DFT results

Task: estimate the r2SCAN ΔSCF on HSE06 geometries result for a Si atom (bonded to 1 O at 1.68 Å and 3 Si at 2.38 to 2.59 Å; 1.4 Å from the defect's centre; 0.4 Å into the Si0.75Ge0.25 from the interface) at an O vacancy (charge 0; 0.7 Å into the amorphous SiO2 from the interface) in a stack of SiO2/Si0.75Ge0.25(001) strained to Si (remark: atoms' shifts narrowly missed their lab check; one small model of the interface; the alloy is an ordered stand-in; the frozen core made Si's shifts 12% too large in test molecules).
Answer: core-level Si 2p binding-energy shift (relative to the mean line inside the Si0.75Ge0.25 without the defect) 1.59 eV

Q: What does r2SCAN+rVV10 give for Ti-site-substituted SrTiO3 in the perovskite structure (1 Zr per 4 f.u.) ((001)-oriented film fully strained on LaNiO3, P4 symmetry, pseudocubic axes a ≤ b) (remark: not checked against measurements; for one orientation of the dopants)?
A: The lattice constant a is 3.806 Å, the lattice constant b is 3.806 Å, the lattice constant c is 4.114 Å, the volume per formula unit is 59.58 Å³ and the mean bond angle at the anions that join octahedra is 165.4 degrees.

Q: What does HSE06 give for N on O's site in rutile GeO2 in P42/mnm (charge +2, spin 1/2, about C1 symmetry, nucleus: O with 3 Ge at 1.89 to 1.92 Å, 2.34 Å from the atom with the most spin) (remark: this charge is never the stable one)?
A: The net p spin on the atom (in its PAW sphere) is 0.069 electrons.

Q: What does DD-r2SCAN give for an O monovacancy paired with an O monovacancy in cubic Sc2O3 (global-minimum configuration found for each charge state) (remark: not checked against measurements)?
A: The relaxation volume (charge -1, Fermi level at the valence band top) is 1.5 Å³ and the relaxation volume (charge -1, Fermi level at the conduction band bottom) is 0.2 Å³.

Q: What does r2SCAN-D4//ωB97X-D3(BJ) give for the process CrOF2(g) + e⁻ → CrOF(g) + F⁺(g) + 2e⁻ (remark: not checked against measurements)?
A: The thermochemical threshold energy at 0 K is 22.66 eV.

Task: estimate the CCSD(T)//ωB97X-D3(BJ) result for GeCl2⁻ formation through loss of neutral NH3 in DEA to gaseous GeCl2(NH3) (remark: not checked against measurements).
Answer: thermochemical threshold energy at 0 K -0.60 eV

Task: estimate the ωB97M-V//ωB97X-D3(BJ) result for gaseous [InH3]2 (name: indium trihydride dimer) (remark: not checked against measurements).
Answer: vertical ionization energy 10.74 eV, adiabatic ionization energy (the cation is in loosely held pieces) 7.91 eV, adiabatic electron affinity (the anion is rearranged) 0.94 eV and anion vertical detachment energy (the anion is rearranged) 3.06 eV

Q: What does PBEsol give for anatase-phase TiO2 with 1 Y substituted for Ti and 1 H inserted interstitially in a cell of 8 formula units (most stable configuration found, fully relaxed cell, P1 symmetry, ideal anatase axes with a ≤ b) (remark: the same calculation in r2SCAN+rVV10 missed its lab check; the cell is polar, so this may be a frozen ferroelectric's response)?
A: The soft-mode frequency along a is 257 cm-1, the soft-mode frequency along b is 51 cm-1, the soft-mode frequency along c is 268 cm-1, the soft-mode share of the ionic permittivity along a is 0.22, the soft-mode share of the ionic permittivity along b is 0.40 and the soft-mode share of the ionic permittivity along c is 0.10.

Task: estimate the LC-ωPBE result for an As dangling bond, one As, one Ga and one In backbond, near the Al2O3/In0.5Ga0.5As(001) interface with As-terminated In0.5Ga0.5As (1.4 Å into the In0.5Ga0.5As from interface 2, the lower As-terminated (001) face of In0.5Ga0.5As against Al2O3, total charge 0, reaction: As• + H2 → As-H + H) (remark: one path at one site in one model; the dangling bond's spin starts on another atom; the released atom ends up bonded, not free; the end is hardly a minimum; not checked against measurements).
Answer: reaction energy (final less initial state) 0.39 eV

Task: estimate the PBEsol result for the Al impurity on the (0001) surface of Ru in No. 194 ((01-19) vicinal, no reconstruction, terraces averaging 10.5 Å in width separated by alternating A- and B-type steps, for the close-packed A-step with a square microfacet, coverage of one Al per 8.1 Å of step) (remark: not checked against measurements).
Answer: binding energy to the step (from its best terrace site to its best step site, positive if it gathers at steps) 0.16 eV, change in the step energy per length (on moving the Al from the terrace to the step) -20 meV/Å, log10 of the ratio of its best step site's occupancy to its best terrace site's (dilute Boltzmann estimate at 25 °C) 2.7, log10 of the ratio of its best step site's occupancy to its best terrace site's (dilute Boltzmann estimate at 200 °C) 1.7 and log10 of the ratio of its best step site's occupancy to its best terrace site's (dilute Boltzmann estimate at 400 °C) 1.2

Task: estimate the RPBE//rev-vdW-DF2 result for the reaction Ti(N(CH3)2)2CpN* → Ti(N(CH3)2)2(Cp)* + N* on N/Ti-terminated TiN(100) (remark: this method puts whole depositions too far uphill).
Answer: reaction energy (each species adsorbed separately) 1.53 eV

Q: What does LDA give for barium-doped ZrO2 in the polar Pca2_1 phase, Ba on 3.12% of cation sites with compensating V_O on 1.56% of O sites ((001)-oriented film, ε = -2% (biaxial), one Zr31BaO63 special quasirandom structure, monodomain, x1 along the long cell axis, x3 along P referenced to fluorite) (remark: not checked against measurements; functionals disagree widely)?
A: The piezoelectric constant d33,f of a clamped film (along its normal) is -3.62 pm/V.

Task: estimate the r2SCAN result for a Zn atom (neighbours O at 1.93, 1.99 and 1.99 Å; nearest metal Zn at 2.83 Å; 1.96 Å from the defect) at an O vacancy (charge +1; the missing O was bonded to 1 In and 2 Zn; nearest metals Zn at 1.7 Å, Zn at 2.0 Å, In at 2.4 Å, In at 3.4 Å and Zn at 3.6 Å) in a-In-Zn-O (cation ratio In:Zn = 1:1) (remark: a learned potential made the glass; the structure isn't a minimum in HSE06; it may ionize in a larger cell; this form is never the stable one in HSE06).
Answer: net s spin on the atom (in its PAW sphere) 0.039 electrons, net p spin on the atom (in its PAW sphere) 0.044 electrons and net d spin on the atom (in its PAW sphere) 0.008 electrons

Task: estimate the LAK on r2SCAN geometries result for a hydroxyl's H at interstitial H (charge -1; with two electrons trapped on metals) in a-In-Ga-O (cation ratio In:Ga = 1:1) (remark: such values missed their lab check, which had only other elements; a learned potential made the glass; some sites may ionize in a larger cell; some sites aren't minima in HSE06; most sites include a lasting rearrangement of the glass; most sites are probably less stable than at charge +1).
Answer: size of the quadrupole coupling C_Q of ²H (mean over the 3 sites where its O is bonded to 1 In and 1 Ga) 0.247 MHz and size of the quadrupole coupling C_Q of ²H (mean over the 3 sites where its O is bonded to 1 In and 2 Ga) 0.211 MHz

Task: estimate the HSE06 (relaxed in HSE06) result for nitrogen incorporated in place of oxygen in an amorphous oxide of In, Ga and Zn in the atomic ratio 1:3:2 (original O-site coordination: 1 Ga + 3 Zn at 1.82, 1.99, 2.00 and 2.02 Å, respectively) (remark: a learned potential made the glass; not checked against measurements, and a related check on crystals missed; one site in one model).
Answer: transition level below conduction band (+1/0) 1.11 eV, transition level below conduction band (0/-1) 1.42 eV, transition level above valence band (+1/-1) 1.56 eV, transition level above valence band (+1/0) 1.72 eV and transition level above valence band (0/-1) 1.41 eV

Task: estimate the r2SCAN + harmonic transition-state theory result for interstitial O diffusion in IrAl in No. 221 (at 1 bar O2, assuming a dilute solution and no compound formation) (remark: not checked against measurements; the real crystal is probably full of vacancies, unlike this ideal one).
Answer: log10 of the permeability in atoms/(m s) (100 °C) -0.1, log10 of the permeability in atoms/(m s) (400 °C) 7.8 and log10 of the permeability in atoms/(m s) (800 °C) 11.6

Q: What does HSE06 on r2SCAN geometries give for an O atom (bonded to 3 In; 3.75 Å from the defect) at an O vacancy (charge +2; the missing O was bonded to 4 In; nearest metals In at 2.2 Å, In at 2.5 Å, In at 2.9 Å, In at 3.0 Å and In at 3.6 Å) in amorphous-phase In2O3 (remark: such values missed their lab check; a learned potential made the glass)?
A: The quadrupole coupling C_Q of ¹⁷O is 5.78 MHz.

Task: estimate the r2SCAN result for an isolated 1.1 nm thick (111) slab of Rh in No. 225 (5 layers of atoms, upper face decorated with ordered nitrogen adatoms at an areal density of 8 nm⁻²) (remark: magnetic here, unlike the bulk, perhaps spuriously; the adsorbed layer is unstable against desorbing as molecules).
Answer: relaxed interlayer spacing (layers 1 and 2 from the top) 2.283 Å, relaxed interlayer spacing (layers 2 and 3 from the top) 2.190 Å and relaxed interlayer spacing (layers 3 and 4 from the top) 2.181 Å

Q: What does DD-r2SCAN give for a Si monovacancy paired with a C monovacancy in 4H-SiC (on the hexagonal site of Si and the quasi-cubic site of C, magnetic moment 2 μB at charge 0 and 1 μB at charge -1, metastable configuration at charge -1) (remark: the spin is unsure; such values missed their lab check)?
A: The emission width at 0 K (electron capture at charge 0) is 0.39 eV and the emission width at 0 K (hole capture at charge -1) is 0.36 eV.

Q: What does r2SCAN+rVV10 give for a short-circuited TiN(110)/wurtzite AlN(0001)/TiN(110) capacitor (MFM stack with abrupt interfaces, single-domain FE of 8 cation layers, rock-salt-phase TiN strained to the FE lattice) (remark: not checked against measurements; the electrode is strained by up to 6.0%)?
A: The out-of-plane electric field in the film (negative if it opposes the polarization) is -8.4 MV/cm.

Task: estimate the harmonic transition-state theory on optB88-vdW//rev-vdW-DF2 result for CHC* → CH* + C* on Si-terminated Mo3Si(110) (remark: the same calculation in rev-vdW-DF2 missed its lab check on barriers).
Answer: log10 of the forward rate constant in s⁻¹ (200 °C) -3.1, log10 of the forward rate constant in s⁻¹ (300 °C) -0.2, log10 of the forward rate constant in s⁻¹ (400 °C) 1.9 and log10 of the backward rate constant in s⁻¹ (300 °C, per site at unit coverages) 6.8

Task: estimate the PBEsol result for a 4-atom Fe cluster on monolayer WSe2 (lowest form found, unreacted with the surface) (remark: the same calculation in r2SCAN+rVV10 missed its lab check).
Answer: binding energy per atom against isolated adatoms (positive if bound) 1.06 eV, energy to detach one atom as an isolated adatom 2.02 eV, energy per atom relative to the bulk metal 2.47 eV and binding energy per atom against free atoms (positive if bound) 3.19 eV

Q: What does CCSD(T)//PBE0-D3(BJ) give for the gas-phase reaction CH3CH(CH3)NH2 → CH3CHNH2 + CH3?
A: The reaction enthalpy at 298 K is 346.1 kJ/mol.

Q: What does HSE06 on r2SCAN geometries give for an extra Y atom in amorphous Si3N4 (charge +1, mean over cells) (remark: not checked against measurements; a learned potential made the glass; the guest binds to a flaw of the glass in some cells; a lower path may be missing)?
A: The barrier to migrate 10 Å from its lowest site is 5.75 eV.

Q: What does DD-PBE0 on HSE06 geometries give for an O monovacancy paired with Si replacing Hf in baddeleyite-type HfO2 (charge +1, spin 1/2, on the O site with 3 Hf at a mean 2.08 Å, about C1 symmetry, nucleus: O with 1 Si at 1.72 Å and 3 Hf at 2.23 to 2.58 Å, 3.86 Å from the atom with the most spin) (remark: this charge is never the stable one)?
A: The isotropic ¹⁷O hyperfine coupling a is -21.0 MHz, the axial ¹⁷O hyperfine coupling b (A∥ = a + 2b) is -4.33 MHz, the quadrupole coupling eQVzz/h of ¹⁷O is -4.00 MHz and the net spin on the atom (in its Voronoi cell) is 0.072 electrons.

Q: What does r2SCAN+rVV10 give for the reaction C5H7O2* + H2O → Hacac + OH* at a full inhibitor layer of acetylacetone (enol) (bound by Hacac + OH* → C5H7O2* + H2O; 2.8 per nm²) on native oxide of Co metal (wurtzite CoO(0001) model, 5.7 bridging OH groups per nm²) (supercell area of 1.40 nm²) (remark: this method missed its lab check on layers' densities and losses)?
A: The reaction energy (from the separated reactants to the adsorbed products) is 0.46 eV, the reaction energy (from the separated reactants to the separated products) is 1.19 eV, the reaction energy (from the separated reactants to the separated products, with the surface annealed) is 1.05 eV and the desorption energy of the gaseous product is 0.73 eV.

Q: What does DD-r2SCAN give for H in an interstitial position paired with antisite Si on the N sublattice in β-Si3N4 in No. 176 (global-minimum configuration found for each charge state) (remark: not checked against measurements)?
A: The lowest principal value of the elastic dipole (positive if it expands the crystal) (charge 0) is 13.1 eV, the middle principal value of the elastic dipole (positive if it expands the crystal) (charge 0) is 29.1 eV and the highest principal value of the elastic dipole (positive if it expands the crystal) (charge 0) is 34.8 eV.

Task: estimate the HISS result for an N-vacancy defect near the interface of pseudomorphically strained Al0.25Ga0.75N on GaN(0001) (6.1 Å inside Al0.25Ga0.75N, measured from interface 1 with the Ga-polar (0001) face of GaN, bonded to 1 Al and 3 Ga) (remark: one site in one model; the same calculation in HSE06 missed its lab check).
Answer: transition level above valence band of GaN (+3/+1) 0.93 eV, transition level above valence band of GaN (+1/0) 3.66 eV and transition level above valence band of GaN (0/-1) 3.84 eV

Task: estimate the HSE06 result for Y replacing Mo in rhombohedral MoS2 (remark: a charge may not be stable; not checked against measurements).
Answer: lowest stable charge -3 e

Task: estimate the rev-vdW-DF2 result for the Cl-transfer step from adsorbed SiCl(CH3)3 to the Ir(111) surface, SiCl(CH3)3* → Si(CH3)3* + Cl* (remark: this method missed its lab check).
Answer: activation barrier from the adsorbed reactant 0.80 eV and energy of the transition state relative to the gas-phase reactant 0.18 eV

Task: estimate the transition-state theory on optB88-vdW//r2SCAN+rVV10 result for H2 adsorbed on Cu2O(100) with 5.6 bridging OH per nm² (a model of copper's native oxide), carrying the product of Ru(EtCp)2 → C14H17Ru* + H* (by C-H scission, and then H2O leaves to the gas, taking the surface's OH with it) (lateral cell area 1.43 nm², under 10 Pa of gas) (remark: not checked against measurements; the precursor's own reaction is doubtful; the reference surface relaxed to a lower form).
Answer: log10 of the equilibrium fractional coverage by the intact molecule, ignoring reactions (250 °C) -7.6

Task: estimate the r2SCAN-D4//ωB97X-D3(BJ) result for the gas-phase dissociative electron attachment e⁻ + C2F5COF → CF2CFO⁻ + CF3 (parent molecule: pentafluoropropionyl fluoride) (remark: not checked against measurements).
Answer: thermochemical threshold energy at 0 K 1.28 eV